Calculated properties

Q: What does ωB97X-D3(BJ) give for gaseous ScPhCl2 (name: dichloro(phenyl)scandium)?
A: The Hirshfeld charge of the scandium atom is 0.62 e, the Hirshfeld charge of the Ph ligand is -0.08 e and the Hirshfeld charge per Cl atom is -0.27 e.